monoclinic La2PdCu6Al3 in P2/m was studied in r2SCAN meta-GGA, where its enthalpy of formation equals -0.42 eV atom⁻¹.
orthorhombic RbPbAlTe3 in Cmcm was studied in r²SCAN+rVV10, where its enthalpy of formation equals -0.77 eV atom⁻¹.
cubic MgRhPdZn in F-43m was studied in r2SCAN meta-GGA, where its enthalpy of formation equals -0.60 eV atom⁻¹.
Within r2SCAN meta-GGA, trigonal BaMgCu2Si2 in P-3m1 is found to have an enthalpy of formation of -0.29 eV atom⁻¹.
triclinic C17H12Cl2N2O2Pb in P-1 was studied in r²SCAN+rVV10, where its enthalpy of formation equals -0.18 eV atom⁻¹.
hexagonal Sc6NiIn2 in P-62m was studied in r2SCAN meta-GGA, where its enthalpy of formation equals -0.43 eV atom⁻¹.
Within r2SCAN meta-GGA, orthorhombic Ni6Rh5Pt in Immm is found to have an enthalpy of formation of 0.01 eV atom⁻¹.
Within r²SCAN+rVV10, monoclinic BaPtAuBi2 in P2_1/m is found to have an enthalpy of formation of -0.66 eV atom⁻¹.
Within r2SCAN meta-GGA, monoclinic SrRuGa3 in C2/m is found to have an enthalpy of formation of -0.49 eV atom⁻¹.
Within r2SCAN meta-GGA, tetragonal TiRh3In2 in P4/mmm is found to have an enthalpy of formation of -0.67 eV atom⁻¹.
Within r²SCAN+rVV10, monoclinic AuAsTe in Cm is found to have an enthalpy of formation of 0.01 eV atom⁻¹.
Within r2SCAN meta-GGA, rhombohedral YNi2CuGa4 in R-3m is found to have an enthalpy of formation of -0.42 eV atom⁻¹.
Within r2SCAN meta-GGA, triclinic Hf2ON2 in P1 is found to have an enthalpy of formation of -2.47 eV atom⁻¹.
Within r²SCAN+U, SrFe2(PO4)2 in P21/c is found to have an enthalpy of formation of -2.53 eV atom⁻¹.
Within r2SCAN meta-GGA, triclinic CrTiO4(SO4) in P1 is found to have an enthalpy of formation of -2.00 eV atom⁻¹.
monoclinic Pd8SbAs2 in C2/m was studied in r2SCAN meta-GGA, where its enthalpy of formation equals -0.38 eV atom⁻¹.
Within r2SCAN meta-GGA, triclinic KTiHF6 in P1 is found to have an enthalpy of formation of -3.14 eV atom⁻¹.
Pb2GeBr6 in P-31m was studied in r²SCAN+rVV10, where its enthalpy of formation equals -0.85 eV atom⁻¹.
MoCrFe in R-3m was studied in r2SCAN meta-GGA, where its enthalpy of formation equals 0.23 eV atom⁻¹.
Within r2SCAN meta-GGA, hexagonal YNi2Cu3 in P6/mmm is found to have an enthalpy of formation of -0.24 eV atom⁻¹.
trigonal Rb3Li2PdF9 in P-3m1 was studied in r2SCAN meta-GGA, where its enthalpy of formation equals -2.61 eV atom⁻¹.
Within r2SCAN meta-GGA, monoclinic Ag2CuRhO4 in P2/m is found to have an enthalpy of formation of -0.64 eV atom⁻¹.
triclinic C12H12F12 in P-1 was studied in r²SCAN+rVV10, where its enthalpy of formation equals -0.89 eV atom⁻¹.
Within r2SCAN meta-GGA, monoclinic HfTi3Nb2 in C2/m is found to have an enthalpy of formation of 0.08 eV atom⁻¹.
Within r2SCAN meta-GGA, cubic LiCaIrH6 in F-43m is found to have an enthalpy of formation of -0.65 eV atom⁻¹.
Within r2SCAN meta-GGA, MAX-phase Sc2GaC is found to have an enthalpy of formation of -0.62 eV atom⁻¹.
Within r²SCAN+rVV10, monoclinic Cs3Sc2CrSe6 in C2/m is found to have an enthalpy of formation of -1.59 eV atom⁻¹.
orthorhombic Hf4IrCu in Cmmm was studied in r2SCAN meta-GGA, where its enthalpy of formation equals -0.46 eV atom⁻¹.
Within r²SCAN+rVV10, rhombohedral Na3PmCl6 in R3 is found to have an enthalpy of formation of -2.35 eV atom⁻¹.
orthorhombic LaMgNi2 in Pnma was studied in r2SCAN meta-GGA, where its enthalpy of formation equals -0.20 eV atom⁻¹.
hexagonal TaMoRh6 in P-6m2 was studied in r2SCAN meta-GGA, where its enthalpy of formation equals -0.45 eV atom⁻¹.
Within r2SCAN meta-GGA, tetragonal CaPtIn6 in P4/mmm is found to have an enthalpy of formation of -0.42 eV atom⁻¹.